Simulation summary

In<sub>6</sub>N<sub>5</sub>P (P3m1, No. 156); GFN1-xTB (tight binding); average volume per atom 19 Å^3/atom
SnTiS<sub>4</sub>, freestanding sheet; PBE; E<sub>vac</sub> − E<sub>CBM</sub> 6.3 eV